Crystal; Space group; Case; Theory; Remark; Surface energy per unit area [J m⁻²]
alpha-MnTe(10-11) slab; -; -; DFT-r2SCAN; -; 0.48
Ti5Ge4(010) slab; Pnma; -; DFT-r2SCAN; -; 1.64
GeSi7(116) slab; I-42m; -; r²SCAN+rVV10; -; 1.58
ScFeSi(201) slab; Pnma; -; DFT-r2SCAN; -; 2.04
Ag13Zn2(021) slab; P-1; -; DFT-r2SCAN; perhaps lowered by a distortion; 0.93
Y2Cu8InSn(110) slab; P-4m2; -; DFT-r2SCAN; -; 1.34
Ca3SnO(10-10) slab; P63/mmc; -; DFT-r2SCAN; -; 0.96
Tl5Cu4Sc10S20; P-1; (-123) surface; r²SCAN+rVV10; -; 0.58
Lu3As5O12(01-12) slab; R3; -; DFT-r2SCAN; -; 0.77
M'-LuTaO4(11-1) slab; -; -; DFT-r2SCAN; -; 1.03
Ti4WGe3(001) slab; I4/mcm; -; DFT-r2SCAN; -; 1.99
Rb2Cd2BrCl5(120) slab; Pmc21; -; r²SCAN+rVV10; -; 0.37
La3AsSe3(41-50) slab; R3c; -; r²SCAN+rVV10; -; 0.95
Zr4Mn3Fe3Co2(01-15) slab; R-3m; -; DFT-r2SCAN; -; 2.35
Mg2HgAs2(110) slab; Ibca; -; DFT-r2SCAN; may be polar; 0.61
Cu3SbTe(001) slab; P4/nmm; -; DFT-r2SCAN; -; 0.11
Be2Ge2SbAs3(101) slab; C2; -; DFT-r2SCAN; -; 0.88
CsZr4Si4Te4(010) slab; Cmmm; -; r²SCAN+rVV10; -; 0.31
HfO2(310) slab; Pbca; -; DFT-r2SCAN; -; 1.42
GdAu15Se16(10-2) slab; P2/m; -; r²SCAN+rVV10; -; 0.72
Ti9Ni2Ru18B8(100) slab; P4/mbm; -; DFT-r2SCAN; -; 2.51
Pb3In2Te3I2(010) slab; Cmcm; -; DFT-r2SCAN; -; 0.09
Bi2TiO5(100) slab; Cmc21; -; DFT-r2SCAN; -; 0.75
Zn4InAsSe4(203) slab; P1; -; r²SCAN+rVV10; -; 0.58
FeRuGe3(001) slab; P-4c2; -; DFT-r2SCAN; -; 1.55
Ta2Co2GeSi; P21/m; (112) surface, no spin; DFT-r2SCAN; -; 2.50
SnSi2O6; C2/c; (11-1) surface; DFT-r2SCAN; -; 1.13
LiIn7Ge7O24(SO4); P1; (01-1) surface; DFT-r2SCAN; perhaps lowered by a distortion; 1.12
Lu2CdSe4(310) slab; Fd-3m; -; r²SCAN+rVV10; -; 0.80
AgWO3(221) slab; Pm-3m; -; DFT-r2SCAN; -; 1.16
Cr2GeC; R-3m; (10-14) surface; DFT-r2SCAN; -; 1.32
Sc3Ag2Zn2(001) slab; I4/mmm; -; DFT-r2SCAN; -; 1.38